Simulation summary

crystal	space group	method	largest lasting moment of a d shell in the paramagnet [μB]	largest instantaneous moment of a d shell [μB]
Ti2C	I41/amd	PBEsol+DMFT	0.059	1.565